DFT results

Q: What does hybrid DFT (HSE06) give for a Nb_Ga center in cubic ordered Ga0.75Al0.25P in P-43m, No. 215 (ordered phase of the alloy) (remark: a charge may not be stable)?
A: The highest stable charge is 2 e and the lowest stable charge is -1 e.

Q: What does DD-RSH-CAM give for an Y_Zr center in monoclinic zirconium dioxide (remark: this method missed its lab check)?
A: The highest stable charge is 1 e and the lowest stable charge is -1 e.

Q: What does hybrid DFT (HSE06) give for an Au_Ge center in alpha-germanium selenide (remark: a further charge may be stable)?
A: The highest stable charge is 0.00 e.

Q: What does DD-RSH-CAM give for Ge on As's site in luzonite Ga3AlAs4 in P-43m (an ordered alloy) (remark: this method missed its lab check)?
A: The highest stable charge is 0.00 e and the lowest stable charge is -1 e.

Q: What does r2SCAN with HSE06 band edges give for a Mn_Si center in zircon-type hafnium silicate (remark: a lower state may be missing; a charge may not be stable; the carriers may be the host's own; this method missed its lab check)?
A: The highest stable charge is 3 e.

Q: What does DD-RSH-CAM give for a Pt_In center in hexagonal indium nitride (remark: a lower state may be missing; a further charge may be stable; this method missed its lab check)?
A: The highest stable charge is 3 e.

Task: estimate the r2SCAN with HSE06 band edges result for a C_Zn center in cubic ordered ZnSe0.25S0.75 in P-43m, No. 215 (ordered phase of the alloy).
Answer: highest stable charge 2 e and lowest stable charge -2 e

Q: What does r2SCAN with HSE06 band edges give for In on Hf's site in HfO2 in P42/nmc (remark: a further charge may be stable; this method missed its lab check)?
A: The highest stable charge is 1 e.

Q: What does hybrid DFT (HSE06) give for interstitial Mn in MgAl2O4 spinel in Fd-3m (remark: a lower state may be missing; this method missed its lab check)?
A: The highest stable charge is 4 e and the lowest stable charge is 0.00 e.

Task: estimate the DD-RSH-CAM result for Ca on Al's site in InAl3As4 in P-43m (an ordered alloy) (remark: a further charge may be stable; this method missed its lab check).
Answer: highest stable charge 0.00 e and lowest stable charge -1 e

Q: What does hybrid DFT (HSE06) give for a W_i center in tetragonal ordered Mg0.5Zn0.5Se in P-4m2, No. 115 (ordered phase of the alloy) (remark: a lower state may be missing; a further charge may be stable; this method missed its lab check)?
A: The highest stable charge is 3 e and the lowest stable charge is 0.00 e.

Q: What does r2SCAN+rVV10 with HSE06 band edges give for a Mg_i center in triclinic ordered GeSe0.25S0.75 in P-1, No. 2 (ordered phase of the alloy) (remark: a further charge may be stable; a lower state may be missing)?
A: The highest stable charge is 2 e.

Q: What does r2SCAN with HSE06 band edges give for interstitial Ag in α-quartz GeO2 in P3121 (remark: a lower state may be missing)?
A: The highest stable charge is 2 e and the lowest stable charge is 0.00 e.

Q: What does DD-RSH-CAM give for Au on B's site in zinc-blende BP in F-43m (remark: a charge may not be stable)?
A: The highest stable charge is 2 e.

Task: estimate the r2SCAN+rVV10 with HSE06 band edges result for a Si_i center in triclinic ordered GeSe0.75S0.25 in P-1, No. 2 (ordered phase of the alloy) (remark: a charge may not be stable; a lower state may be missing; a further charge may be stable).
Answer: highest stable charge 4 e

Task: estimate the hybrid DFT (HSE06) result for a Ca_Sb center in stibnite antimony sulfide (Wyckoff position 4c, coordinated by 6 S at an average distance of 2.84 Å) (remark: a lower state may be missing; not checked against measurements).
Answer: highest stable charge 1 e and lowest stable charge -1 e

Q: What does r2SCAN with HSE06 band edges give for interstitial W in MgZn3Se4 in P-43m (an ordered alloy) (remark: a lower state may be missing)?
A: The highest stable charge is 3 e and the lowest stable charge is -1 e.

Q: What does DD-RSH-CAM give for an Er_Y center in rhombohedral yttrium oxyfluoride in R-3m, No. 166 (remark: the carriers may be the host's own; a further charge may be stable)?
A: The highest stable charge is 0.00 e.

Task: estimate the r2SCAN+rVV10 with HSE06 band edges result for a N_Te center in zincblende cadmium telluride in F-43m, No. 216 (remark: this method missed its lab check).
Answer: highest stable charge 0.00 e and lowest stable charge -1 e

Task: estimate the DD-RSH-CAM result for interstitial Ta in cubic La2O3 in Ia-3 (remark: a lower state may be missing; this method missed its lab check).
Answer: highest stable charge 5 e and lowest stable charge -1 e

Task: estimate the DD-RSH-CAM result for interstitial K in ceria (CeO2) in Fm-3m (remark: a lower state may be missing; a further charge may be stable; this method missed its lab check).
Answer: highest stable charge 1 e and lowest stable charge 0.00 e

Q: What does r2SCAN with HSE06 band edges give for interstitial Ag in HfZrO4 in P21 (an ordered alloy) (remark: a further charge may be stable; a lower state may be missing; the carriers may be the host's own)?
A: The highest stable charge is 3 e.

Q: What does r2SCAN+rVV10 with HSE06 band edges give for a Pd_i center in cubic ordered Mg0.75Cd0.25Te in P-43m, No. 215 (ordered phase of the alloy) (remark: a lower state may be missing)?
A: The highest stable charge is 1 e and the lowest stable charge is 0.00 e.

Task: estimate the hybrid DFT (HSE06) result for a Co_i center in 2H-molybdenum ditelluride (remark: a lower state may be missing; this method missed its lab check).
Answer: highest stable charge 1 e and lowest stable charge -1 e

Q: What does hybrid DFT (HSE06) give for Li on Mg's site in MgZn7Se8 in F-43m (an ordered alloy) (remark: a further charge may be stable; not checked against measurements)?
A: The highest stable charge is 1 e and the lowest stable charge is -1 e.

Task: estimate the DD-RSH-CAM result for a K_i center in zincblende gallium antimonide in F-43m, No. 216 (remark: a lower state may be missing; this method missed its lab check).
Answer: highest stable charge 1 e and lowest stable charge 0.00 e

Q: What does DD-RSH-CAM give for a P_i center in orthorhombic yttrium fluoride in Pnma, No. 62 (remark: a lower state may be missing; a further charge may be stable; this method missed its lab check)?
A: The highest stable charge is 5 e.

Task: estimate the DD-RSH-CAM result for a Mg_Al center in cubic ordered AlSb0.125As0.875 in F-43m, No. 216 (ordered-alloy host, Wyckoff position 16e, coordinated by 3 As and 1 Sb (mean bond length 2.49 Å)) (remark: a further charge may be stable; this method missed its lab check).
Answer: highest stable charge 0.00 e and lowest stable charge -1 e

Q: What does r2SCAN with HSE06 band edges give for Re on Sr's site in cubic SrTiO3 in Pm-3m (remark: a further charge may be stable)?
A: The highest stable charge is 5 e and the lowest stable charge is 0.00 e.

Q: What does DD-RSH-CAM give for a La_Al center in cubic ordered In0.25Al0.75P in P-43m, No. 215 (ordered phase of the alloy)?
A: The highest stable charge is 1 e and the lowest stable charge is 0.00 e.

Q: What does hybrid DFT (HSE06) give for a P_Ga center in tetragonal ordered Ga0.5Al0.5Sb in P-4m2, No. 115 (ordered phase of the alloy) (remark: a charge may not be stable)?
A: The highest stable charge is 2 e.

Task: estimate the DD-RSH-CAM result for a W_B center in monoclinic Al7BN8 in Cm, No. 8 (ordered phase of the alloy).
Answer: highest stable charge 3 e